{"formula": "β-ZrF₄(100) with one additional formula unit of ZrF₄", "case": "reaction Zr(CO)* + CO(g) → Zr(CO)2* at the added Zr atom (originally bonded to 6 F), periodic surface cell, 1.54 nm² in area", "xc": "ωB97M-V//r2SCAN+rVV10", "remark": "not checked against measurements", "reaction energy of the ligand's uptake [eV]": -0.37}
{"formula": "amorphous In-Ga-Zn oxide (In:Ga:Zn = 1:1:2)", "case": "O atom (bonded to 1 In, 1 Ga and 2 Zn at 1.83 to 2.36 Å), defect-free, quenched sample 8", "xc": "r2SCAN with semicore states", "remark": "such values missed their lab check; a learned potential made the glass", "C_Q (e²qQ/h) of ¹⁷O [MHz]": -1.95}
{"formula": "transition state for F penetration into the Mo(100) surface", "case": "weakest-bound atom of a 10.1 atoms/nm² F adlayer (8 per supercell), between its preferred adsorption site and its preferred subsurface site in the top 2.15 Å, others still adsorbed", "xc": "rev-vdW-DF2", "remark": "the saddle leads to a state with another adatom moved", "max. host atom displacement (combined effect of all F in the cell) [Å]": 1.36, "energy needed to deform the host lattice to accommodate all F atoms in the cell [eV]": 2.87}
{"formula": "polar orthorhombic (Pca21) HfO2 with Gd on 12.5% of the cation sites and compensating vacancies on 3.12% of the O sites", "case": "(111) film at -2% biaxial strain, one quasi-random Hf28Gd4O62 cell, uniform polarization reversal through the tetragonal structure", "xc": "r2SCAN+rVV10", "remark": "not checked against measurements; the tetragonal structure is distorted; the reversed state isn't stable", "energy barrier to the tetragonal phase [meV per formula unit]": 43.7}
{"formula": "slab model of the orthorhombic Pca21 Hf₀.₅Zr₀.₅O₂ (010) surface (free-standing, 6 cation layers)", "case": "polar axis: c, ordering: alternate Hf and Zr planes, adsorbate loading per face: 1 NH₃ per 27 Å²", "xc": "HSE06 on r2SCAN+rVV10 geometries", "remark": "not checked against measurements; the bare film is only metastable", "average adsorption energy E_ads per NH₃ molecule, referenced to the clean slab (negative if favourable) [eV]": -1.369}
{"formula": "V_O–H complex near the a-Al₂O₃/bixbyite In₂O₃(001) interface", "case": "depth in a-Al₂O₃ = 0.0 Å, relative to interface 2", "xc": "r2SCAN", "remark": "one site in one model; the passivant doesn't stay bonded at the defect; this method missed its lab check", "bond length O-H (q = +3) [Å]": 0.987, "harmonic O-H stretch wavenumber, charge state +3 [1/cm]": 3308, "fundamental O-H stretch frequency (anharmonic), charge state +3 [1/cm]": 3016, "harmonic O–²H stretching frequency, charge state +3 [1/cm]": 2408, "anharmonic ν(O-D), q = +3 [1/cm]": 2254}
{"formula": "excess Co atom in non-crystalline GeSe", "case": "q = 0, average of the lowest-energy sites of the cells", "xc": "r2SCAN", "remark": "a learned potential made the glass; an electronic state is unsure", "q_Bader(Co) [e]": 0.27, "M_tot [Bohr magnetons]": 1}
{"formula": "tetragonal STO", "case": "Cu_{Ti}, overall spin moment 1 μB when the defect charge is +2, 0 μB when it is +1", "xc": "r2SCAN", "remark": "depends on the cell's size; may include a distortion of the host itself; such barriers missed their lab check, and real ones can be far lower", "ΔE_b for electron capture, q = +2 (classical, from potential energy curves along the configuration coordinate) [eV]": 0.50}